crystal	system	theory	remark	highest force resisting detachment of NH from the surface [eV/Å]	NH displacement along the outward normal at peak force [Å]	angle of departure from the surface normal as the recoiling NH comes clear [°]	in-plane COM kinetic energy of the outgoing NH as it escapes the surface [eV]	rotational and vibrational kinetic energy of NH on leaving the surface [eV]	total kinetic energy of the slab atoms at the moment the NH comes clear [eV]
amorphous Si2N2O with 1.7 NH2, 3.4 OH and 3.4 NH per nm²	recoil ejection of NH from the surface, kick along the outward normal to the group NH as a whole, which has 2 N-Si bonds to the surface and whose N lies 1.94 Å below the highest atom, 1.18 nm² cell at 0 K, one trajectory after a recoil of 10.66 eV	r2SCAN molecular dynamics	a learned potential made the glass	8.48	0.79	27	0.24	0.65	1.93